{"formula": "barium indate", "sg": "Pmm2", "xc": "r²SCAN", "remark": "signs depend on the cell's orientation", "electrons' part of the Pockels coefficient (r23) [pm/V]": 0.57, "electrons' part of the Pockels coefficient (r42) [pm/V]": 0.64, "electrons' part of the Pockels coefficient (r33) [pm/V]": -0.02, "electrons' part of the Pockels coefficient (r13) [pm/V]": 1.01, "electrons' part of the Pockels coefficient (r51) [pm/V]": 1.11}
{"formula": "O₁₅S₂Sb₆", "sg": "Ccc2", "xc": "r²SCAN", "largest shear thickness coupling k2 [%]": 7.5, "largest clamped film e31f [C/m²]": 0.62, "largest harvesting figure [GPa]": 2.0}
{"formula": "CrPS₃Se", "sg": "C2/m", "xc": "r2SCAN+rVV10", "remark": "without LO-TO splitting", "highest zone-center phonon [cm⁻¹]": 599}
{"formula": "Ba₂CaIn₂O₆", "sg": "I4/mmm", "xc": "r²SCAN", "highest polar longitudinal frequency [cm-1]": 669}